1,2,4-triazole adsorbed on TiN(111), with a full layer of O in the places of the next N, molecular adsorption, coverage 1.08 nm⁻²
functional: r2SCAN+rVV10
remark: an idealized termination; a bond of the surface opens
net Bader charge on the adsorbate: 0.13 e
work function change on adsorption: -2.40 eV

amorphous InGaZnO_x (In/Ga/Zn molar ratio 2/3/1), O atom (bonded to 2 Ga and 2 Zn; 2.54 Å from the defect) at an O vacancy holding two H (charge 0; as two H on metals; the missing O was bonded to 1 In and 2 Ga; nearest metals Ga at 1.8 Å, In at 2.1 Å, Ga at 2.5 Å, Zn at 3.3 Å and Ga at 3.4 Å)
functional: r²SCAN
remark: such values missed their lab check; a learned potential made the glass
quadrupole coupling C_Q of ¹⁷O: -1.99 MHz
field-gradient asymmetry η: 0.86

4H-SiC (P63mc), Se on C's site, on the hexagonal site of C, net spin 1 μB at charge +1 and 0 μB at charge 0
functional: r²SCAN
remark: such energies were too low in their lab check
vertical photoionization energy (electron release from charge 0): 0.76 eV
vertical emission energy if radiative (hole capture at charge 0): 1.85 eV

PbZr$_2$C (P6$_3$/mmc, No. 194), r2SCAN-optimized geometry
functional: LAK + Boltzmann transport with a constant mean free path
remark: the same calculation in r2SCAN missed its lab check; so anisotropic that a polycrystal's value can lie far from the mean
ordinary weak-field Hall coefficient at 295 K (negative if electron-like) (field along a): -2.96 ×10⁻¹⁰ m³/C
ordinary weak-field Hall coefficient at 295 K (negative if electron-like) (field along c): -1.97 ×10⁻¹⁰ m³/C
ordinary weak-field Hall coefficient at 295 K (negative if electron-like) (averaged over directions): -2.63 ×10⁻¹⁰ m³/C

slab of Al$_{0.25}$Ga$_{0.75}$N with Si$_3$N$_4$-covered polar faces, model's 54 Ga atoms bonded to four N in the Al0.25Ga0.75N in a stack
functional: PBEsol on HSE06 geometries
remark: atoms' shifts narrowly missed their lab check; one small model of the interface
mean initial-state Ga 2p binding-energy shift (relative to the mean line inside the Al0.25Ga0.75N): 0.04 eV
lowest initial-state Ga 2p binding-energy shift (relative to the mean line inside the Al0.25Ga0.75N): -0.24 eV
highest initial-state Ga 2p binding-energy shift (relative to the mean line inside the Al0.25Ga0.75N): 0.67 eV

amorphous InGaZnO_x (In/Ga/Zn molar ratio 3/1/1), H atom (of a hydroxyl; nearest O at 0.975 and 2.18 Å; its O has In at 2.13 Å (which has 6 O), In at 2.18 Å (6 O), In at 2.25 Å (6 O)) at interstitial H (charge +1; as a hydroxyl; nearest metals In at 2.4 Å, In at 2.5 Å, In at 2.6 Å, Ga at 3.1 Å and In at 3.1 Å)
functional: r²SCAN
remark: such values missed their lab check, which had only other elements; a learned potential made the glass
quadrupole coupling C_Q of ²H: 0.267 MHz
field-gradient asymmetry η: 0.01

α-gallium oxide (R$\bar{3}$c, No. 167), Co$_\text{i}$ center
functional: HSE06
remark: a lower state may be missing; a further charge may be stable; this method missed its lab check
lowest stable charge: 0.00 e

gas-phase diatomic MoCl dissociating to Mo + Cl
functional: PBE0-D3(BJ)//ωB97X-D3(BJ)
remark: not checked against measurements
bond dissociation energy at 0 K: 3.75 eV

Zn–O scission by H$_2$PO$_4$⁻(aq) in a cluster model of In, Ga, Zn or Sn oxide such as IGZO or ITO (Zn(OH)(H$_2$O)$_2$–OZn(OH)(H$_2$O)$_2$), 1 M etchant, 3 more waters treated explicitly, bond from the metal to the incoming group forms first
functional: ωB97M-V/SMD//B3LYP-D4
remark: this method missed its lab check; includes the metal's uptake of water; the metal may hold too few waters; forms with a further bridge, which can be much lower, were left out
Gibbs energy of the reactant complex relative to the separated reactants (25 °C): -24.8 kJ/mol
Gibbs energy of the first transition state relative to the separated reactants (Zn-O forms, 25 °C): -12.1 kJ/mol
Gibbs energy of the first intermediate relative to the separated reactants (with the bond whole and a new group other than water on the metal, 25 °C): -43.2 kJ/mol
Gibbs energy of the second intermediate relative to the separated reactants (with the bond whole and a new group other than water on the metal, 25 °C): -43.9 kJ/mol
Gibbs energy of the third transition state relative to the separated reactants (Zn-O breaks, 25 °C): -15.2 kJ/mol
Gibbs energy of the product complex relative to the separated reactants (25 °C): -30.1 kJ/mol

AlN (aluminum nitride), aluminum vacancies, charge state -3, free-carrier scattering neglected, defect concentration 1 × 10²⁰ cm⁻³
functional: PBEsol (partly with r2SCAN force constants) + T-matrix and Boltzmann transport
remark: the same calculation in r2SCAN missed its lab check on dopants that give free carriers; the defect's scattering is probably a little low; a lower structure may have been missed; this charge state may not be the stable one; rough, as a distortion around the defect is nearly unstable
lattice thermal conductivity at 300 K (perpendicular to c): 123 W/(m K)
lattice thermal conductivity at 300 K (along c): 116 W/(m K)

anatase TiO$_2$:Ta,N (1 Ta replacing Ti, 1 N replacing O, 8-formula-unit cell), configuration: lowest energy found, stress: zero, space group: Cm, axes: ideal anatase with a ≤ b
functional: LDA
remark: not checked against measurements; includes local shifts around the defects
mean polar displacement of Ti along a: 0.000 Å
mean polar displacement of Ti along b: 0.005 Å
mean polar displacement of Ti along c: 0.024 Å
ionic polarization from formal charges: 3.8 μC/cm²

amorphous InGaZnO_x (In/Ga/Zn molar ratio 10/1/1), O atom (bonded to 3 In and 1 Zn; 3.60 Å from the defect) at interstitial H (charge +1; as a hydroxyl; nearest metals In at 2.5 Å, In at 2.6 Å, In at 2.7 Å, In at 2.9 Å and In at 3.1 Å)
functional: r²SCAN
remark: such values missed their lab check; a learned potential made the glass; includes a lasting rearrangement of the glass
quadrupole coupling C_Q of ¹⁷O: 2.12 MHz
field-gradient asymmetry η: 0.50